At the r2SCAN+rVV10 and r2SCAN level, CsCl-type cesium bromide shows an electron Fröhlich coupling constant of 3.56, a stabilisation energy of the electron polaron of 54 meV, a m*_pol (electron) of 0.93 m₀ and an average longitudinal optical (LO) phonon energy of 14 meV.
According to r2SCAN meta-GGA, phenakite-type lithium selenate has an electron Fröhlich coupling constant of 2.51, a stabilisation energy of the electron polaron of 186 meV, a m*_pol (electron) of 1.2 m₀, an αh of 7.15 and an average longitudinal optical (LO) phonon energy of 72 meV.
At the r2SCAN meta-GGA level, SrBe3O4 (P-62c) shows an electron Fröhlich coupling constant of 2.24, a stabilisation energy of the electron polaron of 165 meV, a m*_pol (electron) of 0.79 m₀, an αh of 4.41, a hole polaron stabilization energy of 336 meV and a polaron-renormalised hole mass of 6.5 m₀.
According to r2SCAN meta-GGA, β-gallium(III) selenide (No. 9) has an electron Fröhlich coupling constant of 0.488, a stabilisation energy of the electron polaron of 13 meV, a m*_pol (electron) of 0.20 m₀, an αh of 0.930, a hole polaron stabilization energy of 25 meV and an average longitudinal optical (LO) phonon energy of 26 meV.